monoclinic ZrTaSnSe₆ in #8, 2D sheet, number of layers: 2
functional: vdW-DF-C09
density of states within about 0.2 eV of the Fermi energy: 0.271 states/eV per atom